formula; case; functional; remark; O 1s XPS binding energy shift (initial-state approximation) referenced to the mean of all O sites in the defect-free film [eV]; O 1s binding energy shift in the initial-state approximation, relative to the same atom without the defect [eV]
InGaZnO₄ in the amorphous phase; "O atom (bonded to 1 In, 1 Ga and 2 Zn; 3.80 Å from the defect) at interstitial H (charge +1; as a hydroxyl; nearest metals Zn at 2.3 Å, In at 2.5 Å, Zn at 2.6 Å, Ga at 2.6 Å and Zn at 2.8 Å)"; DFT (r2SCAN); "not checked against measurements; a learned potential made the glass; without the cell's charged background, about 0.2 eV higher per unit of positive charge; with the core hole its sign may differ"; 0.03; 0.01